Simulation summary

According to r2SCAN, a Ca-for-Mg substitution (CaMg) in MnLa₂MgO₆ (space group No. 148) (on 1 of 4 sublattice sites) has a unit cell dimension a of 5.567 Å, a cell parameter along the c axis of 13.39 Å, an average distance from the dopant site to its 6 nearest neighbors of 2.184 Å and a relative change in volume per atom of 2.906 %.
According to PBEsol+SOC, the (110) surface of DyAl (space group Pm-3m) (5.0 Å film) has a theoretical bandgap of 0.00 eV.
According to HSE06+D3(BJ), a Cl-for-Se substitution (ClSe) (6-fold site) in Sb₂SeTe₂ (space group No. 2) (on 1 of 6 sublattice sites) has a theoretical E_gap (HOMO-LUMO) of 0.000 eV.
According to AM05, Sn₂FeNb₆ (space group No. 157) has a DOS within ~0.4 eV of EF of 0.804 states/eV per atom.
At the HSE06 level, Si substituting for Ge in Sc3NiGa3Ge2 (space group P31m) (1 in 6) shows an energy of substitution of 0.02 eV.
According to HSE06, a (0 0 1) slab of Zr₅S₂ (space group No. 15) (6.4 Å slab) has an E_vac − EF of 3.47 eV.
At the EAM (force field) level, a (112̄0) slab of Al₃Cu₂Ni₂ (space group No. 160) (6.7 Å slab) shows a surface formation energy of 1.41 J m-2.
According to rev-vdW-DF2, Ag₃CuBr₂Cl₆ (space group No. 8) has a V/N of 24.3 Å^3/atom.